Computed values

Formula & Symmetry & Theory & Remark & Formation energy [eV/atom] \\
\hline
MgSb2F8 & C2/m & SCAN+rVV10 & doubtful: it includes the strain energy of another functional's geometry & -2.86 \\
SrCuBi & P4/nmm & r2SCAN+rVV10 & doubtful: it includes the strain energy of another functional's geometry & -0.56 \\
Cs2PdS2 & Cmc21 & PET-MAD-S 1.6 (machine-learned potential) & - & -1.05 \\
PbSnTe2 & R3m & HSE06 & - & -0.32 \\
AgTaS3 & Cmcm & PET-OMAD-S (machine-learned potential) & - & -0.75 \\
Ag2SiS3 & P21/c & HSE06 & - & -0.48 \\
VCu3Ru5 & Imm2 & HSE06 & doubtful: it includes the strain energy of another functional's geometry & 0.11 \\
In4PAsSb2 & Amm2 & r2SCAN+rVV10 & doubtful: it includes the strain energy of another functional's geometry & -0.24 \\
Ba4GeTeBr2 & P2/m & LDA & doubtful: it includes the strain energy of another functional's geometry & -1.58 \\
Fe2Ga2S5 & P63/mmc & rVV10 & not the ground state & -0.54 \\
Hf3ZrC2N2 & R3m & PET-OMAD-S (machine-learned potential) & - & -1.55 \\
Mg4PbSe5 & Imm2 & PBEsol & - & -1.01 \\